First-principles data

With r2SCAN meta-GGA, we obtain for Ca5Mg4 (C2/m) a bare Drude plasma energy of 4.07 eV, a lowest bare plasma energy over all polarisations of 3.73 eV, an energy of the lowest-lying plasmon of 9.43 eV, a localised surface plasmon Q factor (−ε1/ε2) for 633 nm light of 1.5, an absorptance averaged over the solar spectrum in the opaque limit of 24 % and a light transmittance τv of a 10 nm layer of 50 %.
Calculations on B4 Ti1 V2 (Immm, no. 71) with r2SCAN meta-GGA yield a bare Drude plasma energy of 3.38 eV, a lowest bare plasma energy over all polarisations of 3.25 eV, an energy of the lowest-lying plasmon of 23.97 eV, an absorptance averaged over the solar spectrum in the opaque limit of 43 %, a light transmittance τv of a 10 nm layer of 23 % and a bandwidth of hyperbolic dispersion of 0.00 eV.